{"compound": "BaRu2O6", "space_group": "P-31m", "method": "r²SCAN", "largest atomic moment [μB]": 1.38, "magnetisation [T]": 0.00, "lead of parallel spins over the best other order [meV per magnetic atom]": -254}
{"compound": "orthorhombic BeMnO3", "space_group": "Fddd", "method": "r2SCAN+U", "largest atomic moment [μB]": 2.52, "magnetisation [T]": 0.00, "lead of parallel spins over the best other order [meV per magnetic atom]": -18}